Computed values

Sn on the Al site (Sn_Al) (6-fold site) in monoclinic Al2CaO6Si (Cc, no. 9) (sublattice concentration 1/8) was studied in DFT (PBEsol), where its net magnetic moment of the simulation cell (spin only) equals 0.926 Bohr magnetons and its maximum local spin moment equals 0.191 Bohr magnetons. Br on the Pb site (Br_Pb) (site 2 of 2) in orthorhombic trilead tetraoxide (Pbam, no. 55) (sublattice concentration 1/12) was studied in r2SCAN meta-GGA, where its net magnetic moment of the simulation cell (spin only) equals 1 Bohr magnetons and its maximum local spin moment equals 0.178 Bohr magnetons.